Simulation summary

| Formula | Case | Theory | Remark | Average initial-state O 1s core-level binding energy shift relative to the same atoms in the defect-free structure [eV] |
|---|---|---|---|---|
| InGaZnO4 (amorphous, quench rate = 3 K/ps) | 13 non-hydroxyl O atoms (those within 4 Å of the defect) at interstitial H (charge +1; as a hydroxyl; nearest metals Ga at 2.3 Å, Ga at 2.6 Å, In at 2.8 Å, In at 3.1 Å and In at 3.1 Å) | r²SCAN | not checked against measurements; a learned potential made the glass; without the cell's charged background, about 0.2 eV higher per unit of positive charge | 0.12 |
| amorphous In-Ga-Zn-O (In:Ga:Zn = 3:1:2) | 14 O atoms (those within 4 Å of the defect) at an O vacancy holding one H (charge +1; as H on metal; the missing O was bonded to 3 In; nearest metals In at 2.0 Å, In at 2.3 Å, In at 2.5 Å, Zn at 3.6 Å and In at 3.7 Å) | r²SCAN | not checked against measurements; a learned potential made the glass; without the cell's charged background, about 0.2 eV higher per unit of positive charge | -0.02 |